First-principles data

GePt₃ (C2/m, monoclinic); PBEsol; shortest interatomic distance: 2.452 Å
ordered In₀.₇₅Ga₀.₂₅P (Cm, monoclinic); r2SCAN; shortest interatomic distance: 2.394 Å
ordered PdGe₀.₅Si₀.₅ (P2₁, monoclinic); PBE; shortest interatomic distance: 2.447 Å
CCrN₃Ti₃ (Cm, monoclinic); PBEsol; shortest interatomic distance: 2.018 Å
ordered In₀.₅Ga₀.₅As (Cm, monoclinic); PBE; shortest interatomic distance: 2.494 Å
ordered In₀.₂₅Ga₀.₇₅As (Cm, monoclinic); PBE; shortest interatomic distance: 2.469 Å
baddeleyite-type NOTa; PBE; shortest interatomic distance: 2.019 Å
MgO₃Sn₂ (P2₁/m, monoclinic); PBE; shortest interatomic distance: 1.986 Å
ordered In₀.₅Ga₀.₅N (Cm, monoclinic); PBEsol; shortest interatomic distance: 1.923 Å
Co₂FePt₃ (C2/m, monoclinic); PBE; shortest interatomic distance: 2.657 Å
GeSiTi (P2/c, monoclinic); PBEsol; shortest interatomic distance: 2.545 Å
Ni3Sn2Bi2 (C2/m); r2SCAN; shortest interatomic distance: 2.612 Å
delafossite copper indium oxide (R3̄m, rhombohedral), (101̄0)-oriented surface, 3.9 Å film; PBE (remark: doubtful); shortest interatomic distance: 1.744 Å
antifluorite lithium sulfide (Fm3̄m, cubic), (110)-oriented surface, 8.1 Å film; r2SCAN (remark: doubtful); shortest interatomic distance: 2.375 Å
PdPtTe₂ (P2₁/m, monoclinic); PBEsol; shortest interatomic distance: 2.592 Å
AuIn2Sn2 (C2/m); PBE; shortest interatomic distance: 2.968 Å
In₂Sb₂SeTe₅ (Cm, monoclinic); PBE; shortest interatomic distance: 2.701 Å
ordered In₀.₂₅Al₀.₇₅N (Cm, monoclinic); PBEsol; shortest interatomic distance: 1.860 Å
Al₂InO₆Sc (P2₁/c, monoclinic); PBE; shortest interatomic distance: 1.777 Å
Si₄TaTi (P2₁/m, monoclinic); LDA; shortest interatomic distance: 2.399 Å
Pt3NiSi4 (P21/m); r2SCAN; shortest interatomic distance: 2.285 Å
Li2HfO3 (C2/c); PBEsol; shortest interatomic distance: 2.032 Å
HfO₄Sn (P2₁/m, monoclinic); PBE; shortest interatomic distance: 2.026 Å
ordered Hf₀.₅Ti₀.₅O₂ (Pc, monoclinic); PBEsol; shortest interatomic distance: 1.830 Å
Pb₆S₅Se (C2/m, monoclinic); PBEsol; shortest interatomic distance: 2.934 Å
Cd₃S₂Se₂Zn (Cm, monoclinic); PBE; shortest interatomic distance: 2.439 Å
C₄Hf₂NbTa (C2/m, monoclinic); PBE; shortest interatomic distance: 2.248 Å
AgIrTe₄ (P2₁/c, monoclinic); PBEsol; shortest interatomic distance: 2.641 Å
CoGeIrSi (P2₁, monoclinic); PBEsol; shortest interatomic distance: 2.360 Å
AlTaO4 (C2/c); PBEsol; shortest interatomic distance: 1.823 Å
As₂Ga₄InP₃ (Cm, monoclinic); PBEsol; shortest interatomic distance: 2.356 Å
YNbO₄ (yttrium niobate) (P2/c, monoclinic); PBEsol; shortest interatomic distance: 1.859 Å